Ga4P3N (Cm), +2.4% isotropic strain within the (010) plane; DFT (PBE); calculated energy band gap 0.00 eV